Formula; Case; Theory; Remark; ⁷¹Ga quadrupole coupling C_Q (eQV_zz/h) [MHz]
amorphous InGaZnO4 of low density (4.75 g/cm³); Ga atom (bonded to 4 O at 1.81 to 1.91 Å) (the 3rd highest in coupling of 3 such), defect-free, quenched sample 6; LAK on r2SCAN geometries; "such values missed their lab check; a learned potential made the glass"; -15.6